Crystal  Symmetry  Case  Method  Solution energy of N on the C site [eV]  C-site substitutional solution enthalpy of N at solute saturation [eV]  Volume change per N atom substituting for C [Å3]
rhombohedral ordered Zr0.5Ti0.5C  R-3m  dilute limit of N doping  r2SCAN  -3.31  -0.06  -1.6
monoclinic Ta2V3C4  C2/m  dilute limit of N doping  r2SCAN  -1.93  0.26  -0.2
Ti3NbC2  R-3m  dilute N solute  r2SCAN  -4.22  0.14  -1.4
delta-tungsten carbide  -  dilute limit of N doping  r2SCAN  -1.64  -0.59  -0.8